nitrogen dangling bond with two Si back-bond neighbors near the interface between nitrided SiO2 and Si(110), 0.3 Å into the amorphous SiO2 from interface 2, total charge 0, reaction: N-H + H′2 → N-H′ + HH′ | DFT-HSE06 (remark: one path at one site in one model; this method missed its lab check) | IS energy vs. isolated neutral passivated site + H2(g): 0.35 eV | transition-state energy ETS referenced to the isolated neutral passivated dangling bond and H2(g): 3.56 eV | energy of the final configuration relative to an isolated uncharged passivated centre and one H2 molecule in vacuum: 0.35 eV
Si dangling bond back-bonded to three Si atoms near the HfO2/Si(001) interface, 0.6 Å into the Si from interface 1, the upper (001) face of Si against HfO2, total charge 0, reaction: Si-H + H′2 → Si-H′ + HH′ | DFT-r2SCAN (remark: one path at one site in one model; an end point may not be fully relaxed; the same calculation in HSE06 missed its lab check) | IS energy vs. isolated neutral passivated site + H2(g): 0.30 eV | energy of the final configuration relative to an isolated uncharged passivated centre and one H2 molecule in vacuum: 0.41 eV